| compound | case | functional | remark | result |
|---|---|---|---|---|
| Cl adatom on Al-terminated RuAl(100) | - | rev-vdW-DF2 | - | shortest interfacial Cl–Al bond, adsorbate Cl to surface Al 2.21 Å |
| Cl adatom on Al-terminated Al$_{3}$Ti(110) | - | rev-vdW-DF2 | - | shortest interfacial Cl–Al bond, adsorbate Cl to surface Al 2.39 Å |
| amorphous Al$_{2}$O$_{3}$ with 7.2 F per nm², with adsorbed SiH$_{2}$Cl$_{2}$ | adsorbed as the whole molecule, 0.90 per square nanometre | r2SCAN+rVV10 | one small patch, and a learned potential made the glass; the surface is metastable, as it has a lower form | closest bonding distance of adsorbate Cl to surface Al 2.52 Å; largest Si-Cl bond length change upon adsorption 0.093 Å; largest Si-H bond length change upon adsorption -0.012 Å |
| BCl$_{3}$ on unpassivated NiAl(110) | adsorbed as the whole molecule, 1.08 per square nanometre | r2SCAN+rVV10 | - | closest bonding distance of adsorbate Cl to surface Al 2.38 Å; closest bonding distance of adsorbate B to surface Ni 2.02 Å; largest B-Cl bond length change upon adsorption 0.254 Å |
| atomic Cl adsorbed on Al/Sc-terminated Al3Sc(111) precovered with 13.8 Al per nm² | slab cell with a surface area of 1.16 nm² | rev-vdW-DF2 | - | shortest interfacial Cl–Al bond, adsorbate Cl to surface Al 2.22 Å |